Simulation summary

PBEsol+D3 run on Mg4 O3 Se1 in Pm-3m (remark: doubtful: the cell and its end members may not have kept one structure) finished: ΔH_mix relative to MgO (Fm-3m) and MgSe (Fm-3m) = 520.4 meV/atom